| Formula | Space group | Method | Result |
|---|---|---|---|
| NpEuP2 | R-3m | DFT (r2SCAN) | Eu spin moment magnitude (with SOC) 6.55 μ_B; Np spin moment magnitude (with SOC) 3.13 μ_B; P spin moment magnitude (with SOC) 0.17 μ_B; net spin moment with SOC 9.85 μB per formula unit |
| AuPtCa4 | P4/mmm | DFT (r2SCAN) | small-sphere absorption in water over the 400–700 nm range 54 μm²/μm³; small-sphere absorption in water over the 700–1350 nm range 5.7 μm²/μm³ |
| ThCr2Si2-type Co2LaP2 | - | DFT (r2SCAN) | abs(CQ) for Co 13.7 MHz; Co NQR frequency ν_NQR (highest line) 2.94 MHz; zz component of the P electric-field-gradient tensor in its principal axis system 1.79 ×10²¹ V/m²; (Vxx − Vyy)/Vzz at the P site 0.00 |
| Li3Pr2B3O9 | P2_1/c | DFT (r2SCAN) | G 43.7 GPa; Young's modulus 115 GPa; Poisson's ratio 0.32; volumetric mass density 4.46 g/cc; bulk modulus (K) 104 GPa; elastic anisotropy (universal index) 0.38 |
| ZnAgSr2 | Fm-3m | DFT (r2SCAN) | unscreened plasma frequency 5.10 eV; rms band velocity at the Fermi level 5.88 ×10⁵ m/s; electrical resistivity times electron MFP 12.1 ×10⁻¹⁶ Ω m² |
| NaCaMgFeSi4O12 | C2 | r2SCAN+U | average spin moment per Fe atom including induced moments 5 μ_B |
| Np2RbCl6 | P-1 | r2SCAN+rVV10 | mh at 6° to [001] 5.0 m_0; hole mass 8° off the (010) normal 34 m_0 |
| FeBa2SbO6 | Fm-3m | hybrid DFT (HSE06) | computed Eg 3.35 eV |
| K4NaMg3F12 | Im-3m | hybrid DFT (HSE06) | computed Eg 0.00 eV |
| Ni8Mn | I4/mmm | DFT (r2SCAN) | saturation magnetization 1.10 T; spin polarisation at the Fermi level -61 % |
| InZn2Y6 | Immm | DFT (r2SCAN) | formation energy per atom -0.33 eV/atom |
| Cu2YSi | Cmcm | DFT (r2SCAN) | B0 107 GPa |
| Ru2NbZr | P4/mmm | DFT (r2SCAN) | formation energy per atom -0.46 eV/atom |
| SnCoLa2O6 | C2/m | r2SCAN+U | maximum integrated spin magnetization within an atomic sphere 2.60 μ_B |
| Ir4PrB4 | P4_2/n | DFT (r2SCAN) | DOS at the Fermi level 0.26 per eV per atom |
| RuFeV4 | P4/mmm | DFT (r2SCAN) | local magnetic moment on Fe 2.27 μ_B; local magnetic moment on Ru -0.22 μ_B |